Computed values

compound & case & method & remark & isotropic ⁹Be HFCC a$_{iso}$ [MHz] & axial component b of the beryllium-9 hyperfine tensor (A∥ = A$_{iso}$ + 2b) [MHz] & e²qQ/h (⁹Be) [MHz] & N↑ − N↓ in the atom's Voronoi cell [electrons] \\
\hline
Si-I & substitutional Be impurity (Be$_{Si}$), charge -1, spin 1/2, about C3v symmetry, nucleus: Be with 4 Si at 2.20 to 2.37 Å, part of the defect, 2.37 Å from the atom with the most spin & DD-PBE0 on HSE06 geometries & probably depends on the cell's size & -2.02 & -1.35 & 0.70 & 0.096 \\